{"formula": "potassium palladium hydride (K₃PdH₅)", "sg": "P4/mbm", "case": "Ag_K defect (10-fold site), 1-in-12 replacement", "xc": "mTASK", "theoretical largest spacing between adjacent energy levels near the Fermi level [eV]": 4.996, "theoretical gap between the highest occupied and lowest unoccupied levels [eV]": 4.996}